compound & space group & system & method & remark & result \\
\hline
Al3PAs2 & P3m1 & - & PET-OMAD-S (machine-learned potential) & - & softest optical mode frequency at q = 0 (negative if unstable) 45.33 cm⁻¹ \\
MoMnO₄ & Cmmm, orthorhombic & - & PET-OMat-S (machine-learned potential) & - & softest optical mode frequency at q = 0 (negative if unstable) -59.95 cm⁻¹ \\
AlB3N4 & R3m & at 4.5 GPa & DFT-PBE & - & softest optical mode frequency at q = 0 (negative if unstable) 199.9 cm⁻¹; mean high-frequency relative permittivity 4.811 \\
brucite-type H₂NiO₂ & - & at 1 GPa & r²SCAN+rVV10 & - & softest optical mode frequency at q = 0 (negative if unstable) 338.0 cm⁻¹ \\
AgCuNiIn & F4̄3m, cubic & - & DFT-PBEsol & - & softest optical mode frequency at q = 0 (negative if unstable) 142.9 cm⁻¹ \\
AlPb₂TaO₆ & Pmm2, orthorhombic & - & DFT-PBEsol & - & softest optical mode frequency at q = 0 (negative if unstable) 14.04 cm⁻¹ \\
NbS2 & - & sheet, +2% biaxial strain in its plane & DFT-PBE & - & softest optical mode frequency at q = 0 (negative if unstable) 193.6 cm⁻¹ \\
CoRuCu₄ & P4/mmm, tetragonal & - & SevenNet-0 (machine-learned potential) & doubtful: it relaxed to a cell whose proportions differ from the given one's by over 8% & softest optical mode frequency at q = 0 (negative if unstable) 95.27 cm⁻¹ \\